DFT results

r2SCAN+U gives monoclinic FeZrI4Br2 (C2/m) a crystal density of 3.83 g/cm^3 and a ΔE vs. competing phases of 55 meV/atom. r2SCAN+rVV10 gives Mn3TeO6 (R-3) a crystal density of 5.41 g/cm^3, a ΔE vs. competing phases of 138 meV/atom and a cohesive energy per atom of 4.73 eV/atom. Experiment gives it a density of 5.31 g/cm³ (Mg3TeO6 type, X-ray density).